First-principles data

r²SCAN+rVV10 predicts that LaThN2Br (P2/m) has a total magnetic moment per atom of 0.00 μB per atom.
r²SCAN+rVV10 gives NaAg(NO3)2 (R-3) a total magnetic moment per atom of 0.00 μB per atom.
rev-vdW-DF2 predicts that F6 Hg3 Te1 (R3̄) has a total magnetic moment per atom of 0.00 μB per atom.
PBEsol gives Al1 Mg2 Pd1 (P6₃/mmc) a total magnetic moment per atom of 0.00 μB per atom.
r2SCAN predicts that Cu3Au-type MnZn₃ has a total magnetic moment per atom of 0.00 μB per atom.
r²SCAN+rVV10 predicts that H3 K2 Pd1 (P4/mmm) has a total magnetic moment per atom of 0.00 μB per atom.
PBE gives L21 Ir₂MnSi a total magnetic moment per atom of 1.25 μB per atom.
r²SCAN+rVV10 gives NaSmSe2 (R-3m) (remark: 4f moments left out) a total magnetic moment per atom of 0.00 μB per atom.
r2SCAN predicts that Re1 Si1 Ta1 (P6̄2m) has a total magnetic moment per atom of 0.00 μB per atom.
PBE predicts that Bi1 Cs1 Se2 (C2/c) has a total magnetic moment per atom of 0.00 μB per atom.
r²SCAN+rVV10 predicts that As2 Cu1 Sc1 (P4/nmm) has a total magnetic moment per atom of 0.00 μB per atom.
HSE06+D3 predicts that H2 Hg1 O4 P1 (P1̄) has a total magnetic moment per atom of 0.00 μB per atom.
r²SCAN+rVV10 gives Li2VO2N (C2221) a total magnetic moment per atom of 0.00 μB per atom.
r²SCAN+rVV10 gives AgCuHgI2Br2 (C2) a total magnetic moment per atom of 0.00 μB per atom.
PBEsol gives MgZrSi (Pnma) a total magnetic moment per atom of 0.00 μB per atom.
r2SCAN predicts that O5 Ta2 (I4̄m2) has a total magnetic moment per atom of 0.00 μB per atom.
r2SCAN gives Ra2BaI3F3 (P4/nmm) a total magnetic moment per atom of 0.00 μB per atom.
r²SCAN+U predicts that Na2VO(P2O7) (P4bm) has a total magnetic moment per atom of 0.00 μB per atom.
r2SCAN predicts that In1 K1 Mo2 O8 (R3̄) has a total magnetic moment per atom of 0.00 μB per atom.
r²SCAN+rVV10 gives Mg3NbON3 (Pm-3m) a total magnetic moment per atom of 0.00 μB per atom.
r2SCAN gives SrGa4 (I4/mmm) a total magnetic moment per atom of 0.00 μB per atom.
r2SCAN predicts that GdFeH6 (R-3m) has a total magnetic moment per atom of 0.75 μB per atom.
r2SCAN gives Os1 Ta2 (I4/mmm) a total magnetic moment per atom of 0.00 μB per atom.
r²SCAN+rVV10 predicts that Al1 Na2 Te4 Tl1 (I4̄2m) has a total magnetic moment per atom of 0.00 μB per atom.